DFT results

| Formula | Case | Functional | Remark | Result |
|---|---|---|---|---|
| amorphous form of InGaZnO4 | O atom (bonded to 3 In and 1 Ga; 2.56 Å from the defect) at interstitial H (charge -1; as H on metal; nearest metals In at 1.8 Å, In at 1.8 Å, Ga at 2.7 Å, Ga at 3.1 Å and In at 3.2 Å) | r2SCAN | such values missed their lab check; a learned potential made the glass; usually not the lowest form at this charge; the sign means little, as η is near 1 | oxygen-17 quadrupolar coupling C_Q -2.67 MHz; quadrupolar asymmetry parameter η_Q 0.93 |
| amorphous multicomponent oxide with In, Ga and Zn cations in a mole ratio of 10:1:1 | O atom (bonded to 4 In; 3.20 Å from the defect) at interstitial H (charge -1; as H on metal; nearest metals In at 1.8 Å, In at 2.1 Å, In at 2.9 Å, In at 2.9 Å and In at 3.2 Å) | HSE06 on r²SCAN geometries | such values missed their lab check; a learned potential made the glass; usually not the lowest form at this charge | oxygen-17 quadrupolar coupling C_Q 2.27 MHz |
| amorphous In-Zn oxide (In:Zn = 1:1) | O atom (bonded to 3 In and 1 Zn; 3.67 Å from the defect) at an O vacancy holding one H (charge -1; as H on metal; the missing O was bonded to 1 In and 3 Zn; nearest metals Zn at 1.8 Å, Zn at 2.1 Å, In at 2.2 Å, Zn at 2.4 Å and Zn at 3.3 Å) | r2SCAN | such values missed their lab check; a learned potential made the glass; it may ionize in a larger cell; metals trap two of the electrons, and in HSE06 such forms are almost never as stable as charge +1 | oxygen-17 quadrupolar coupling C_Q 2.68 MHz; quadrupolar asymmetry parameter η_Q 0.75 |
| amorphous In-Ga-Zn oxide (In:Ga:Zn = 3:1:1) | O atom (bonded to 2 In, 1 Ga and 1 Zn; 3.40 Å from the defect) at interstitial H (charge -1; as a hydroxyl; nearest metals Ga at 2.4 Å, Zn at 2.7 Å, Ga at 2.8 Å, Zn at 2.8 Å and Zn at 3.0 Å) | LAK on r²SCAN geometries | such values missed their lab check; a learned potential made the glass; it may ionize in a larger cell; metals trap two of the electrons, and in HSE06 such forms are almost never as stable as charge +1; includes a lasting rearrangement of the glass | oxygen-17 quadrupolar coupling C_Q 3.06 MHz |
| amorphous multicomponent oxide with In, Ga and Zn cations in a mole ratio of 2:1:1 | O atom (bonded to 2 In, 1 Ga and 1 Zn; 3.24 Å from the defect) at interstitial H (charge +1; as a hydroxyl; nearest metals Zn at 2.6 Å, In at 2.6 Å, In at 2.6 Å, Zn at 3.0 Å and Ga at 3.0 Å) | r2SCAN | such values missed their lab check; a learned potential made the glass | oxygen-17 quadrupolar coupling C_Q -3.84 MHz; quadrupolar asymmetry parameter η_Q 0.35 |
| amorphous multicomponent oxide with In, Ga and Zn cations in a mole ratio of 1:1:2 | O atom (bonded to 4 Zn at 1.93 to 2.04 Å), defect-free, quenched sample 5 | r²SCAN with semicore states | such values missed their lab check; a learned potential made the glass | oxygen-17 quadrupolar coupling C_Q 1.58 MHz |
| amorphous form of In2O3 | O atom (bonded to 4 In; 3.05 Å from the defect) at an O vacancy holding two H (charge +2; as one H on metal and a hydroxyl; the missing O was bonded to 4 In; nearest metals In at 2.0 Å, In at 2.1 Å, In at 2.7 Å, In at 2.8 Å and In at 3.8 Å) | r2SCAN | such values missed their lab check; a learned potential made the glass; the sign means little, as η is near 1 | oxygen-17 quadrupolar coupling C_Q -2.23 MHz; quadrupolar asymmetry parameter η_Q 0.97 |
| amorphous indium gallium oxide with an atomic In:Ga ratio of 2:1 | O atom (bonded to 2 In and 1 Ga; 2.90 Å from the defect) at an O vacancy holding one H (charge +1; as H on metal; the missing O was bonded to 2 In and 1 Ga; nearest metals In at 1.9 Å, In at 2.1 Å, Ga at 2.6 Å, Ga at 3.1 Å and Ga at 3.3 Å) | HSE06 on r²SCAN geometries | such values missed their lab check; a learned potential made the glass | oxygen-17 quadrupolar coupling C_Q 5.47 MHz |